[DFT (PBE)] GeHfO4 [P-4m2] (remark: doubtful): mh* (harmonic average over directions) = 1.679 m₀